## GaN (gallium(III) nitride), N vacancy paired with a H interstitial, charge +1, spin 1/2, about Cs symmetry, nucleus: N with 4 Ga at 1.90 to 1.96 Å, 3.89 Å from the atom with the most spin, mean of 2 alike
DD-PBE0 on HSE06 geometries results
remark: this charge is never the stable one
¹⁴N isotropic hyperfine coupling constant: 3.58 MHz
dipolar hyperfine coupling T of ¹⁴N (A∥ = A_iso + 2T): 0.35 MHz
¹⁴N quadrupole coupling constant e²qQ/h: 0.23 MHz
atomic spin population (Voronoi partitioning): 0.006 electrons

## sinoite (disilicon dinitride oxide), Cu incorporated on the Si sublattice, charge -2, spin 1/2, about C1 symmetry, nucleus: N with 2 Si at 1.64 Å and 1 Cu at 2.02 Å, 2.02 Å from the atom with the most spin
DFT-HSE06 results
¹⁴N isotropic hyperfine coupling constant: 5.86 MHz
dipolar hyperfine coupling T of ¹⁴N (A∥ = A_iso + 2T): 1.54 MHz
¹⁴N quadrupole coupling constant e²qQ/h: -1.33 MHz
EFG asymmetry parameter η: 0.64
atomic spin population (Voronoi partitioning): 0.021 electrons
atomic s spin population ρs (PAW sphere): 0.002 electrons

## β-silicon nitride, Ge incorporated on the Si sublattice paired with a N vacancy, charge 0, spin 1/2, on the N site with 3 Si at a mean 1.73 Å, about Cs symmetry, nucleus: N with 3 Si at 1.74 to 1.75 Å, 1.74 Å from the atom with the most spin
PBEsol on HSE06 geometries results
¹⁴N isotropic hyperfine coupling constant: 13.1 MHz
dipolar hyperfine coupling T of ¹⁴N (A∥ = A_iso + 2T): 1.10 MHz
¹⁴N quadrupole coupling constant e²qQ/h: -2.20 MHz
atomic spin population (Voronoi partitioning): 0.023 electrons

## wurtzite AlN in P63mc, C on Al's site, charge -2, spin 1/2, about Cs symmetry, nucleus: N with 4 Al at 1.80 to 2.16 Å, 2.78 Å from the atom with the most spin
DD-PBE0 on HSE06 geometries results
remark: this charge is never the stable one
¹⁴N isotropic hyperfine coupling constant: 12.5 MHz
dipolar hyperfine coupling T of ¹⁴N (A∥ = A_iso + 2T): 2.46 MHz
¹⁴N quadrupole coupling constant e²qQ/h: -0.47 MHz
atomic spin population (Voronoi partitioning): 0.047 electrons

## h-BN in P63/mmc, O on N's site, at the measured lattice, charge 0, spin 1/2, about Cs symmetry, nucleus: N with 3 B at 1.43 to 1.46 Å, 3.88 Å from the atom with the most spin, mean of 2 alike
DFT-HSE06 results
¹⁴N isotropic hyperfine coupling constant: 0.40 MHz
dipolar hyperfine coupling T of ¹⁴N (A∥ = A_iso + 2T): 0.12 MHz
atomic spin population (Voronoi partitioning): 0.000 electrons
p-projected spin magnetization within the atom's PAW sphere: -0.001 electrons

## rutile GeO2 in P42/mnm, N on O's site, charge +2, spin 1/2, about C1 symmetry, nucleus: N with 1 O at 1.41 Å and 2 Ge at 1.86 to 2.04 Å, part of the defect and with the most spin
r²SCAN on HSE06 geometries results
remark: this charge is never the stable one; in a test radical the isotropic part was over 25% off the all-electron value
¹⁴N isotropic hyperfine coupling constant: 69.2 MHz
dipolar hyperfine coupling T of ¹⁴N (A∥ = A_iso + 2T): 42.4 MHz